Formula	Symmetry	System	Method	Result
Ti₆CoRu₇Al₂	C2	-	PET-OMat-S (machine-learned potential)	v_t (polycrystal) 3.549 km/s; Debye characteristic temperature from elastic data 486.4 K
Ti₆FeIn₂	P6̄2m	neutral iron antisite on the indium site (Fe(In)), 27-atom cell	r2SCAN	avg. 1NN radial relaxation around the defect (+ outward, − inward) -0.161 Å; largest displacement of a host atom 0.366 Å